{"formula": "Na3MnCl5", "sg": "I4/mcm", "xc": "PET-OMat-S (machine-learned potential)", "ΔHf [eV atom⁻¹]": -1.64}
{"formula": "orthorhombic BiSn4Ga2As", "sg": "Aem2, #39", "xc": "SG4", "remark": "doubtful: it includes the strain energy of another functional's geometry", "ΔHf [eV atom⁻¹]": 0.06}
{"formula": "trigonal In2TaTi3C2", "sg": "P3m1, #156", "xc": "DFT-PBEsol", "ΔHf [eV atom⁻¹]": -0.71}
{"formula": "trigonal Sn7SiC4", "sg": "P3m1, #156", "xc": "DFT-r2SCAN", "ΔHf [eV atom⁻¹]": 0.67}
{"formula": "Ag2VPO6", "sg": "C2/m", "xc": "DFT-r2SCAN", "ΔHf [eV atom⁻¹]": -1.85}
{"formula": "rhombohedral TaSrSb2", "sg": "R-3m, #166", "xc": "DFT-PBEsol", "ΔHf [eV atom⁻¹]": -0.33}
{"formula": "tetragonal InPt4Sc5", "sg": "P4/mmm, #123", "xc": "AM05", "remark": "doubtful: it includes the strain energy of another functional's geometry", "ΔHf [eV atom⁻¹]": -1.02}
{"formula": "monoclinic IrFeLaSi2", "sg": "C2, #5", "xc": "DFT-r2SCAN", "ΔHf [eV atom⁻¹]": -0.81}